O atom in an interstitial site at the Σ9 (221) symmetric tilt grain boundary with tilt axis [1-10] in CsCl-type RuAl, 0.80 nm² per solute atom
functional: r2SCAN
remark: not checked against measurements
ΔE_seg for the preferred segregation site, vs an interstitial site in bulk RuAl (<0 = bound): -1.29 eV